First-principles data

1. Ti2Cu3Al3 (Pmmm, No. 47), neutral Cu-on-Ti antisite (CuTi), 32-atom cell, from the pure elements: AM05 (remark: doubtful: it includes the strain energy of another functional's geometry) defect formation enthalpy ΔHf 1.0 eV
2. AuZnGe(110) (F-43m, No. 216), 10.7 Å film: HSE06 calculated VBM–CBM gap 0.0 eV
3. BaIrPdIn2 (P4/nmm, No. 129), neutral Ir interstitial (Ir_i), 30-atom cell, from the pure elements: r2SCAN defect formation enthalpy ΔHf 1.0 eV
4. CuInSn2(110) (P4/mmm, No. 123), 6.8 Å film: PBEsol workfunction 4.2 eV